First-principles data

| formula | functional | E − E_start [eV] |
|---|---|---|
| Si: the Si(001) surface with 3 O and 3 H added, structure c5b057 | r²SCAN | -3.33 |